Calculated properties

GGA-PBE run on MoW2N3 (space group R32, #155), C-for-N substitution, sublattice concentration 1/12 finished: electronic density of states near the Fermi level (within about 0.4 eV) = 0.526 states/eV per atom
GGA-PBE run on BiSbSe3 (space group Pnma, #62), (100) surface plane, film 11.6 angstroms in thickness finished: E_surf = 0.04 J m-2
GGA-PBE run on TlInP2 (space group R3m), (11-20) surface, 4.3 Å film finished: mean nearest-neighbour distance = 2.540 Å, slab thickness between the outermost nuclei = 2.688 Å, shortest interatomic contact = 2.515 Å
rev-vdW-DF2 run on WMo3O12 (space group Cm, #8) finished: mean interlayer d-spacing = 7.082 Å
LAK run on Fe2MoNi2 (space group C2/m, #12) (remark: doubtful) finished: net magnetic moment μ = 1.26 Bohr magnetons per atom
PBE+D3(BJ) run on BiSbTe3 (space group R3m, #160), 2D slab, 3 ML finished: energy of cleavage = 0.47 J m-2
LDA run on MoVSe4 (space group P-6m2, #187), Bi-for-Mo substitution, sublattice concentration 1/4 (remark: doubtful: it includes the strain energy of another functional's geometry) finished: substitution energy = 5.32 eV
GGA-PBEsol run on Fe2N (space group Pbcn, #60), (001) surface plane, film 9.5 angstroms in thickness finished: electronic density of states near the Fermi level (within about 0.2 eV) = 0.974 states/eV per atom, spin polarization near the Fermi level = -46.19 %, largest local spin magnetic moment μ_spin = 2.451 μ_B
r²SCAN run on NbMo3C2N2 (space group P3m1, #156), S-for-N substitution (next to 3 Mo and 3 Nb), 1-in-8 doping, with +1.2% equibiaxial strain parallel to (0001) finished: electronic density of states near the Fermi level (within about 0.4 eV) = 0.284 states/eV per atom
LDA run on GaAl2PAs2 (space group P3m1, #156), neutral interstitial P, relative to the pure elements, supercell of 24 atoms (remark: doubtful: it includes the strain energy of another functional's geometry) finished: formation enthalpy = 2.82 eV
GGA-PBE run on Heusler TiCo2Sn (space group Fm-3m), (110) surface, 4.3 Å film finished: net magnetic moment μ = 0.03 Bohr magnetons per atom
MACE-MPA-0+D3(BJ) (machine-learned potential) run on ZnSnO3 (space group C2/m, #12), (001) surface plane, film 6.0 angstroms in thickness finished: E_surf = 0.91 J m-2